{"compound": "cubic LiBr (110) on tetragonal Bi₂O₂Se (103), fit 2", "method": "r²SCAN+rVV10", "ideal work of separation (W_sep) [J m-2]": 0.594, "shortest distance across the interface [Å]": 1.89, "interfacial dipole [eV]": 0.822}
{"compound": "Nb(110) on N-ended Ta2N(−12−11) (ε-Fe2N structure)", "method": "r²SCAN+rVV10", "separation work [J m-2]": 4.28, "interfacial work of adhesion (bounded above by 2γ of the metal) [J m-2]": 4.28, "contact angle θ [deg]": 43.3, "interlayer distance at the interface [Å]": 1.25}
{"compound": "cubic LaSb (100) on trirutile ZnSb₂O₆ (100)", "method": "r²SCAN+rVV10", "remark": "this method failed a lab check: work of separation", "ideal work of separation (W_sep) [J m-2]": 1.94}
{"compound": "cubic Tl₂PtCl₆ (110) on cubic CdS (110)", "method": "r²SCAN+rVV10", "ideal work of separation (W_sep) [J m-2]": 0.202, "shortest distance across the interface [Å]": 2.74, "interfacial dipole [eV]": 0.0580}
{"compound": "Fm-3m NaBr(100) on Pnma LaAsTe(101)", "method": "r²SCAN+rVV10", "ideal work of separation (W_sep) [J m-2]": 0.479, "shortest distance across the interface [Å]": 3.13, "interfacial dipole [eV]": -0.0874}
{"compound": "Fm-3m AgCl(110) on Ia-3 Gd2O3(110)", "method": "r²SCAN+rVV10", "ideal work of separation (W_sep) [J m-2]": 1.29, "shortest distance across the interface [Å]": 2.15, "interfacial dipole [eV]": 2.71}
{"compound": "rhombohedral MoB₂ (10-11) on fcc Cu (100)", "method": "r²SCAN+rVV10", "ideal work of separation (W_sep) [J m-2]": 4.09, "shortest distance across the interface [Å]": 2.00, "Φ(MoB₂) − Φ(Cu) [eV]": 0.500}
{"compound": "P63mc GaN(10-10) on P63mc BeO(10-10), fit 3", "method": "r²SCAN+rVV10", "ideal work of separation (W_sep) [J m-2]": 0.814, "shortest distance across the interface [Å]": 1.79, "interfacial dipole [eV]": 0.349}